DFT results

Ru(Ni) in Ni2Al3 in No. 164 was studied in DFT-r2SCAN (remark: not checked against measurements), where its formation energy relative to that of Ru's most stable site (extreme Ni-rich limit, where a native defect costs no energy) equals 0.87 eV, its formation energy relative to that of Ru's most stable site (extreme Al-rich limit, where a native defect costs no energy) equals 0.00 eV and its formation energy relative to that of Ru's most stable site (chemical potentials midway between their two extremes) equals 0.37 eV.
Ru(Cu) in CuAl2 (copper dialuminide) in No. 140 was studied in DFT-r2SCAN (remark: not checked against measurements), where its formation energy relative to that of Ru's most stable site (extreme Cu-rich limit, where a native defect costs no energy) equals 0.00 eV, its formation energy relative to that of Ru's most stable site (extreme Al-rich limit, where a native defect costs no energy) equals 0.00 eV and its formation energy relative to that of Ru's most stable site (chemical potentials midway between their two extremes) equals 0.00 eV.
Ru(Al) in Al3Zr (zirconium trialuminide) in No. 139 (the 4e Al site, D023 structure) was studied in DFT-r2SCAN (remark: not checked against measurements), where its formation energy relative to that of Ru's most stable site (extreme Al-rich limit, where a native defect costs no energy) equals 2.08 eV, its formation energy relative to that of Ru's most stable site (extreme Zr-rich limit, where a native defect costs no energy) equals 0.36 eV and its formation energy relative to that of Ru's most stable site (chemical potentials midway between their two extremes) equals 0.36 eV.
Ru(Mo) in MoSi2 (moly disilicide) in No. 139 was studied in DFT-r2SCAN (remark: not checked against measurements), where its formation energy relative to that of Ru's most stable site (extreme Mo-rich limit, where a native defect costs no energy) equals 0.55 eV, its formation energy relative to that of Ru's most stable site (extreme Si-rich limit, where a native defect costs no energy) equals 0.00 eV and its formation energy relative to that of Ru's most stable site (chemical potentials midway between their two extremes) equals 0.00 eV.